First-principles data

a-MoO₃ surface (4.1 OH nm⁻²) representing the native oxide of molybdenum, reaction Mo(PhEt)2 → C16H19Mo* + H* (by C-H scission; Mo(PhEt)2 = bis(ethylbenzene)molybdenum), 1.46 nm² periodic slab, gas held at 10 Pa
functional: transition-state theory on optB88-vdW//r2SCAN+rVV10
remark: r2SCAN+rVV10 missed its lab check on sticking probabilities; a higher saddle may lie on the way; a lower path may exist; one patch of a glass that a learned potential made; the product can fall back, so it assumes a further step that takes 1 s; with estimated vibrations
common logarithm of the net per-site reaction rate in s⁻¹ at 150 °C, competition from other reactions ignored: -20.7
common logarithm of the net per-site reaction rate in s⁻¹ at 250 °C, competition from other reactions ignored: -16.8
common logarithm of the net per-site reaction rate in s⁻¹ at 350 °C, competition from other reactions ignored: -14.2
common logarithm of the net per-site reaction rate in s⁻¹ at 450 °C, competition from other reactions ignored: -12.3

adsorbate-free (111) surface of CoSi₂ whose outermost trilayer is Si-Co-Si, reaction aniline → C6H6N* + H* (by C-H scission), 1.10 nm² periodic slab, gas held at 10 Pa
functional: transition-state theory on r2SCAN+rVV10
remark: this method missed its lab check on sticking probabilities; assumes that the H is carried off
common logarithm of the net per-site reaction rate in s⁻¹ at 150 °C, competition from other reactions ignored: 4.0
common logarithm of the net per-site reaction rate in s⁻¹ at 250 °C, competition from other reactions ignored: 3.5
common logarithm of the net per-site reaction rate in s⁻¹ at 350 °C, competition from other reactions ignored: 2.8
common logarithm of the net per-site reaction rate in s⁻¹ at 450 °C, competition from other reactions ignored: 2.2

bare Cu(100), reaction Ru(EtCp)2 → C14H17Ru* + H* (by C-H scission; Ru(EtCp)2 = bis(ethylcyclopentadienyl)ruthenium), 1.01 nm² cell, gas at 10 Pa
functional: transition-state theory on r2SCAN+rVV10
remark: this method missed its lab check on sticking probabilities; assumes that the H is carried off; crowded by its periodic images
common logarithm of the net per-site reaction rate in s⁻¹ at 150 °C, competition from other reactions ignored: 1.6
common logarithm of the net per-site reaction rate in s⁻¹ at 250 °C, competition from other reactions ignored: 1.8
common logarithm of the net per-site reaction rate in s⁻¹ at 350 °C, competition from other reactions ignored: 1.4
common logarithm of the net per-site reaction rate in s⁻¹ at 450 °C, competition from other reactions ignored: 1.2

amorphous WO₃ with 4.1 × 10¹⁴ OH/cm² (model of W native oxide), reaction O-[C6H11]* + MoCl5 → O-MoCl4* + [C6H11]Cl at a full inhibitor layer of 3-hexyne (bound by hexyne + H* → C6H11*; 2.7 per nm²), less one molecule per cell,, 1.46 nm² periodic slab, gas held at 10 Pa
functional: transition-state theory on r2SCAN+rVV10
remark: not checked against measurements; a higher saddle may lie on the way; from a constrained structure, not a true saddle; may be too low, as electrons probably enter the slab's coarsely sampled conduction band; one patch of a glass that a learned potential made; other bonds change too; with estimated vibrations
common logarithm of the net per-site reaction rate in s⁻¹ at 250 °C, competition from other reactions ignored: -23.1
common logarithm of the net per-site reaction rate in s⁻¹ at 400 °C, competition from other reactions ignored: -18.2
common logarithm of the net per-site reaction rate in s⁻¹ at 550 °C, competition from other reactions ignored: -15.0

bare (110) face of tungsten, reaction [C4H9S]* + SiH3(NiPr2) → NiPr2* + [C4H9S]SiH3 (SiH3(NiPr2) = (diisopropylamino)silane) at a full inhibitor layer of butanethiol (bound by BuSH → C4H9S* + ½ H2; 6.1 per nm²), less one molecule per cell,, 1.48 nm² periodic slab, gas held at 10 Pa
functional: transition-state theory on r2SCAN+rVV10
remark: not checked against measurements; from a constrained structure, not a true saddle; the final products' energy is unknown; the reference layer relaxed to a lower form; with estimated vibrations
common logarithm of the net per-site reaction rate in s⁻¹ at 150 °C, competition from other reactions ignored: -30.6
common logarithm of the net per-site reaction rate in s⁻¹ at 250 °C, competition from other reactions ignored: -25.1
common logarithm of the net per-site reaction rate in s⁻¹ at 350 °C, competition from other reactions ignored: -21.3

1 ML H(fcc)/Ru(0001), reaction MoOCl4 → MoOCl3* + Cl*, 1.01 nm² periodic slab, gas held at 10 Pa
functional: transition-state theory on r2SCAN+rVV10
remark: this method missed its lab check on sticking probabilities; another reaction may be faster; crowded by its periodic images; the adsorbed molecule is an ion; the product can fall back, so it assumes a further step that takes 1 s; the saddle may be that of another motion
common logarithm of the net per-site reaction rate in s⁻¹ at 150 °C, competition from other reactions ignored: -6.0
common logarithm of the net per-site reaction rate in s⁻¹ at 250 °C, competition from other reactions ignored: -7.1
common logarithm of the net per-site reaction rate in s⁻¹ at 350 °C, competition from other reactions ignored: -7.9
common logarithm of the net per-site reaction rate in s⁻¹ at 450 °C, competition from other reactions ignored: -8.4

pristine (110) surface of NiAl, reaction [C4H9S]* + MoCl5 → Cl* + [C4H9S]MoCl4 at a full inhibitor layer of butanethiol (bound by BuSH → C4H9S* + ½ H2; 6.5 per nm²), 0.92 nm² periodic slab, gas held at 10 Pa
functional: transition-state theory on r2SCAN+rVV10
remark: not checked against measurements; an inhibitor lifts off the surface, over an unknown barrier; from a constrained structure, not a true saddle; includes a rearrangement of the surface; the adsorbed precursor is ionized, so this holds only at about one per cell; the separated products may be too high; the top is only an upper limit; the top may be a constrained point on the way into the layer; with estimated vibrations
common logarithm of the net per-site reaction rate in s⁻¹ at 250 °C, competition from other reactions ignored: -12.5
common logarithm of the net per-site reaction rate in s⁻¹ at 400 °C, competition from other reactions ignored: -9.8
common logarithm of the net per-site reaction rate in s⁻¹ at 550 °C, competition from other reactions ignored: -8.1

amorphous HfO2 with 6.7 OH per nm², reaction HfCl4 → HfCl3* + Cl* at a full inhibitor layer of 1,2,4-triazole (bound by triazole + OH* → C2H2N3* + H2O; 4.2 per nm²), 1.19 nm² cell, gas at 10 Pa
functional: transition-state theory on r2SCAN+rVV10
remark: not checked against measurements; one patch of a glass that a learned potential made; the product can fall back, so it assumes a further step that takes 1 s; with estimated vibrations
common logarithm of the net per-site reaction rate in s⁻¹ at 150 °C, competition from other reactions ignored: -14.7
common logarithm of the net per-site reaction rate in s⁻¹ at 250 °C, competition from other reactions ignored: -12.4
common logarithm of the net per-site reaction rate in s⁻¹ at 350 °C, competition from other reactions ignored: -12.5

amorphous SiO2 with 4.1 OH per nm², reaction O-H* + Ru(tmm)(CO)3 → O-Ru(CO)3(tmm·H)* (Ru(tmm)(CO)3 = tricarbonyl(trimethylenemethane)ruthenium) at a full inhibitor layer of (dimethylamino)dimethyl(3,3,3-trifluoropropyl)silane (bound by SiMe2(C2H4CF3)(NMe2) + H* → SiC5H10F3* + C2H7N; 2.1 per nm²), 1.45 nm² cell, gas at 10 Pa
functional: transition-state theory on r2SCAN+rVV10
remark: not checked against measurements; from a constrained structure, not a true saddle; one patch of a glass that a learned potential made; the product can fall back, so it assumes a further step that takes 1 s; the slab has a lower form; with estimated vibrations
common logarithm of the net per-site reaction rate in s⁻¹ at 150 °C, competition from other reactions ignored: -16.0
common logarithm of the net per-site reaction rate in s⁻¹ at 250 °C, competition from other reactions ignored: -15.7
common logarithm of the net per-site reaction rate in s⁻¹ at 350 °C, competition from other reactions ignored: -15.5

OH-covered wurtzite CoO(0001) (5.7 bridging OH/nm²) as a model for the native oxide on Co, reaction O-H* + SiMe2(NMe2)2 → O-SiMe2(NMe2)* + HNMe2 (SiMe2(NMe2)2 = bis(dimethylamino)dimethylsilane), 1.40 nm² periodic slab, gas held at 10 Pa
functional: transition-state theory on optB88-vdW//r2SCAN+rVV10
remark: r2SCAN+rVV10 missed its lab check on sticking probabilities; a lower path may exist; includes a rearrangement of the surface; this method nearly closes the oxide's gap; with estimated vibrations
common logarithm of the net per-site reaction rate in s⁻¹ at 150 °C, competition from other reactions ignored: -2.2
common logarithm of the net per-site reaction rate in s⁻¹ at 250 °C, competition from other reactions ignored: -2.3
common logarithm of the net per-site reaction rate in s⁻¹ at 350 °C, competition from other reactions ignored: -2.4
common logarithm of the net per-site reaction rate in s⁻¹ at 450 °C, competition from other reactions ignored: -2.5

Ge(100)-(2×1), with one H on each dimer atom, reaction Ge-H* + SiHCl3 → Ge-SiHCl2* + HCl, 1.28 nm² cell, gas at 10 Pa
functional: transition-state theory on rev-vdW-DF2//r2SCAN+rVV10
remark: this method missed its lab check on sticking probabilities; with estimated vibrations
common logarithm of the net per-site reaction rate in s⁻¹ at 150 °C, competition from other reactions ignored: -15.1
common logarithm of the net per-site reaction rate in s⁻¹ at 250 °C, competition from other reactions ignored: -12.2
common logarithm of the net per-site reaction rate in s⁻¹ at 350 °C, competition from other reactions ignored: -10.1
common logarithm of the net per-site reaction rate in s⁻¹ at 450 °C, competition from other reactions ignored: -8.6

bare TaN(100) (cubic, distorted), reaction HfCp(OMe)3 → Hf(C5H5)(OMe)2* + OMe* (HfCp(OMe)3 = (cyclopentadienyl)trimethoxohafnium), 1.54 nm² periodic slab, gas held at 10 Pa
functional: transition-state theory on rev-vdW-DF2//r2SCAN+rVV10
remark: this method missed its lab check on sticking probabilities; a structure isn't fully relaxed; its electronic state is in doubt; the ideal slab's distortion is peculiar to this cell; the product can fall back, so it assumes a further step that takes 1 s; with estimated vibrations
common logarithm of the net per-site reaction rate in s⁻¹ at 150 °C, competition from other reactions ignored: -12.6
common logarithm of the net per-site reaction rate in s⁻¹ at 250 °C, competition from other reactions ignored: -10.3
common logarithm of the net per-site reaction rate in s⁻¹ at 350 °C, competition from other reactions ignored: -8.8
common logarithm of the net per-site reaction rate in s⁻¹ at 450 °C, competition from other reactions ignored: -7.6

(0001)-oriented 4H-SiC whose topmost Si atoms each carry one chemisorbed H, reaction Si-H* + RuO4 → Si-(RuO4·H)*, 0.98 nm² periodic slab, gas held at 10 Pa
functional: transition-state theory on optB88-vdW//r2SCAN+rVV10
remark: r2SCAN+rVV10 missed its lab check on sticking probabilities; on the hexagonally stacked one of this polytype's two terraces; with estimated vibrations
common logarithm of the net per-site reaction rate in s⁻¹ at 150 °C, competition from other reactions ignored: -1.0
common logarithm of the net per-site reaction rate in s⁻¹ at 250 °C, competition from other reactions ignored: -0.6
common logarithm of the net per-site reaction rate in s⁻¹ at 350 °C, competition from other reactions ignored: -0.3
common logarithm of the net per-site reaction rate in s⁻¹ at 450 °C, competition from other reactions ignored: 0.0

hydroxylated rutile SnO₂(110), with 4.7 terminal OH and 4.7 bridging OH per nm², reaction O-H* + RuCp2 → O-Ru(C5H5)* + CpH (RuCp2 = bis(cyclopentadienyl)ruthenium), 1.29 nm² periodic slab, gas held at 10 Pa
functional: transition-state theory on rev-vdW-DF2//r2SCAN+rVV10
remark: this method missed its lab check on sticking probabilities; an electron probably moves on adsorption; other bonds change too; sensitive to the slab's thickness
common logarithm of the net per-site reaction rate in s⁻¹ at 150 °C, competition from other reactions ignored: -17.1
common logarithm of the net per-site reaction rate in s⁻¹ at 250 °C, competition from other reactions ignored: -12.9
common logarithm of the net per-site reaction rate in s⁻¹ at 350 °C, competition from other reactions ignored: -10.1
common logarithm of the net per-site reaction rate in s⁻¹ at 450 °C, competition from other reactions ignored: -8.2

Si0.5Ge0.5(100), with OH on each dimer's Si and H on its Ge, on alternate sides of the row, reaction O-H* + Ru(tmm)(CO)3 → O-Ru(CO)3(tmm·H)* (Ru(tmm)(CO)3 = tricarbonyl(trimethylenemethane)ruthenium), 1.22 nm² cell, gas at 10 Pa
functional: transition-state theory on HSE06-D3(BJ)//r2SCAN+rVV10
remark: r2SCAN+rVV10 missed its lab check on sticking probabilities; a lower path may exist; one random arrangement of the alloy; the product can fall back, so it assumes a further step that takes 1 s; the saddle covers only part of the step; the saddle may be that of another motion
common logarithm of the net per-site reaction rate in s⁻¹ at 150 °C, competition from other reactions ignored: -7.8
common logarithm of the net per-site reaction rate in s⁻¹ at 250 °C, competition from other reactions ignored: -8.9
common logarithm of the net per-site reaction rate in s⁻¹ at 350 °C, competition from other reactions ignored: -9.8
common logarithm of the net per-site reaction rate in s⁻¹ at 450 °C, competition from other reactions ignored: -10.4

amorphous Si₃N₄ with surface densities of 4.3 NH₂ and 4.3 NH per nm², reaction [C9H21NO3Si]H* + Ru(EtCp)2 → [C9H21NO3Si]Ru(EtCp)* + EtCpH (Ru(EtCp)2 = bis(ethylcyclopentadienyl)ruthenium) at a full inhibitor layer of (3-aminopropyl)triethoxysilane (bound by APTES → SiC9H22NO3* + H*; 1.7 per nm²), 1.16 nm² periodic slab, gas held at 10 Pa
functional: transition-state theory on optB88-vdW//r2SCAN+rVV10
remark: not checked against measurements; a spectator ligand has slipped on or left its metal; an unconfirmed saddle; its edge-sharing tetrahedra may be unusually reactive; one patch of a glass that a learned potential made; the reference layer relaxed to a lower form; the separated products may be too high; the slab has a lower form; with estimated vibrations
common logarithm of the net per-site reaction rate in s⁻¹ at 150 °C, competition from other reactions ignored: -28.7
common logarithm of the net per-site reaction rate in s⁻¹ at 250 °C, competition from other reactions ignored: -23.5
common logarithm of the net per-site reaction rate in s⁻¹ at 350 °C, competition from other reactions ignored: -19.9

hydroxylated (0001) surface of wurtzite ZnO with 5.6 bridging OH groups per nm², reaction O-H* + HfCl4 → O-HfCl3* + HCl at a full inhibitor layer of butanethiol (bound by BuSH + OH* → C4H9S* + H2O; 5.5 per nm²), less one molecule per cell,, 1.44 nm² periodic slab, gas held at 10 Pa
functional: transition-state theory on HSE06-D3(BJ)//r2SCAN+rVV10
remark: not checked against measurements; from a constrained structure, not a true saddle; other bonds change too; the polar slab has an unscreened field; the top may be a constrained point on the way into the layer; with estimated vibrations
common logarithm of the net per-site reaction rate in s⁻¹ at 150 °C, competition from other reactions ignored: 2.1
common logarithm of the net per-site reaction rate in s⁻¹ at 250 °C, competition from other reactions ignored: 1.5
common logarithm of the net per-site reaction rate in s⁻¹ at 350 °C, competition from other reactions ignored: 1.2

bare (111) face of platinum, reaction C6H15O3Si* → C6H14O3Si + H* at a full inhibitor layer of trimethoxy(propyl)silane (bound by Si(nPr)(OMe)3 → SiC6H15O3* + ½ H2; 1.8 per nm²), 1.67 nm² periodic slab model
functional: transition-state theory on rev-vdW-DF2//r2SCAN+rVV10
remark: r2SCAN+rVV10 missed its lab check on layers' densities and losses; the loss may only thin the layer
common logarithm of the net per-site reaction rate in s⁻¹ at 150 °C, competition from other reactions ignored: 2.8
common logarithm of the net per-site reaction rate in s⁻¹ at 250 °C, competition from other reactions ignored: 6.3
common logarithm of the net per-site reaction rate in s⁻¹ at 350 °C, competition from other reactions ignored: 8.3
common logarithm of the net per-site reaction rate in s⁻¹ at 450 °C, competition from other reactions ignored: 9.2

amorphous Al₂O₃ surface with 7.2 F atoms per nm², reaction Ru(EtCp)2 → Ru(EtCp)* + EtCp* (Ru(EtCp)2 = bis(ethylcyclopentadienyl)ruthenium), 1.11 nm² periodic slab, gas held at 10 Pa
functional: transition-state theory on r2SCAN+rVV10
remark: this method missed its lab check on sticking probabilities; an unconfirmed saddle; crowded by its periodic images; one patch of a glass that a learned potential made; the product can fall back, so it assumes a further step that takes 1 s; the saddle may be that of another motion; the slab has a lower form; with estimated vibrations
common logarithm of the net per-site reaction rate in s⁻¹ at 150 °C, competition from other reactions ignored: -37.4
common logarithm of the net per-site reaction rate in s⁻¹ at 250 °C, competition from other reactions ignored: -32.6
common logarithm of the net per-site reaction rate in s⁻¹ at 350 °C, competition from other reactions ignored: -29.6
common logarithm of the net per-site reaction rate in s⁻¹ at 450 °C, competition from other reactions ignored: -27.4

disordered RuO₂/Ru(0001) with 3.8 OH nm⁻², a stand-in for ruthenium's native oxide, reaction Hf(NEtMe)4 → C12H31HfN4* + H* (by C-H scission; Hf(NEtMe)4 = tetrakis(ethylmethylamido)hafnium), 1.57 nm² periodic slab, gas held at 10 Pa
functional: transition-state theory on rev-vdW-DF2//r2SCAN+rVV10
remark: this method missed its lab check on sticking probabilities; a lower, reacted state exists; a structure isn't fully relaxed; includes a change of the surface's moments; includes a rearrangement of the surface; its electronic state is in doubt; one patch of a glass that a learned potential made; the product can fall back, so it assumes a further step that takes 1 s
common logarithm of the net per-site reaction rate in s⁻¹ at 150 °C, competition from other reactions ignored: 1.5
common logarithm of the net per-site reaction rate in s⁻¹ at 250 °C, competition from other reactions ignored: 1.0
common logarithm of the net per-site reaction rate in s⁻¹ at 350 °C, competition from other reactions ignored: -1.7
common logarithm of the net per-site reaction rate in s⁻¹ at 450 °C, competition from other reactions ignored: -4.0

AlN(0001), with NH2 on three in four of the top Al atoms and NH3 on the rest, carrying the product of RuCpEt(CO)2 → Ru(C5H5)Et(CO)* + CO, reaction Ru(C5H5)Et(CO)* + H2 → Ru(C5H5)Et(CO)(H2) (which leaves the surface, with the co-reactant's H-H bond parted), 1.00 nm² periodic slab, gas held at 10 Pa
functional: transition-state theory on ωB97M-V//r2SCAN+rVV10
remark: not checked against measurements; the polar slab has an unscreened field; the precursor's own reaction is doubtful
common logarithm of the net per-site reaction rate in s⁻¹ at 150 °C, competition from other reactions ignored: -2.6
common logarithm of the net per-site reaction rate in s⁻¹ at 250 °C, competition from other reactions ignored: -1.2
common logarithm of the net per-site reaction rate in s⁻¹ at 350 °C, competition from other reactions ignored: -0.2
common logarithm of the net per-site reaction rate in s⁻¹ at 450 °C, competition from other reactions ignored: 0.6

bare TiN(100), reaction [C4H11Si]* + Ru(tmm)(CO)3 → [C4H11Si]Ru(tmm)(CO)2* + CO (Ru(tmm)(CO)3 = tricarbonyl(trimethylenemethane)ruthenium) at a full inhibitor layer of butylsilane (bound by SiH3(nBu) → SiC4H11* + ½ H2; 5.6 per nm²), 1.78 nm² cell, gas at 10 Pa
functional: transition-state theory on rev-vdW-DF2//r2SCAN+rVV10
remark: not checked against measurements; from a constrained structure, not a true saddle; its electronic state is in doubt; other bonds change too; the final products' energy is unknown; with estimated vibrations
common logarithm of the net per-site reaction rate in s⁻¹ at 150 °C, competition from other reactions ignored: -82.3
common logarithm of the net per-site reaction rate in s⁻¹ at 250 °C, competition from other reactions ignored: -67.0
common logarithm of the net per-site reaction rate in s⁻¹ at 350 °C, competition from other reactions ignored: -56.6

bare (110) face of molybdenum, reaction MoF6 → MoF6* (between the inhibitors) at a full inhibitor layer of trimethoxy(propyl)silane (bound by Si(nPr)(OMe)3 → SiC5H13O2* + CH2O* + ½ H2; 2.0 per nm²), 1.54 nm² periodic slab, gas held at 10 Pa
functional: transition-state theory on optB88-vdW//r2SCAN+rVV10
remark: not checked against measurements; from a constrained structure, not a true saddle; other bonds change too; the adsorbed precursor is ionized, so this holds only at about one per cell; the top may be a constrained point on the way into the layer; with estimated vibrations
common logarithm of the net per-site reaction rate in s⁻¹ at 250 °C, competition from other reactions ignored: 4.2
common logarithm of the net per-site reaction rate in s⁻¹ at 400 °C, competition from other reactions ignored: 4.1
common logarithm of the net per-site reaction rate in s⁻¹ at 550 °C, competition from other reactions ignored: 4.1

a-Ta₂O₅ with a surface OH coverage of 4.7 per nm², reaction O-[C5H13O2Si]* + MoCl5 → O-MoCl4* + [C5H13O2Si]Cl at a full inhibitor layer of trimethoxy(propyl)silane (bound by Si(nPr)(OMe)3 + H* → SiC5H13O2* + CH4O; 1.6 per nm²), less one molecule per cell,, 1.27 nm² periodic slab, gas held at 10 Pa
functional: transition-state theory on HSE06-D3(BJ)//r2SCAN+rVV10
remark: not checked against measurements; a higher saddle may lie on the way; from a constrained structure, not a true saddle; one patch of a glass that a learned potential made; other bonds change too; the slab has a lower form; with estimated vibrations
common logarithm of the net per-site reaction rate in s⁻¹ at 250 °C, competition from other reactions ignored: -17.4
common logarithm of the net per-site reaction rate in s⁻¹ at 400 °C, competition from other reactions ignored: -12.7
common logarithm of the net per-site reaction rate in s⁻¹ at 550 °C, competition from other reactions ignored: -10.5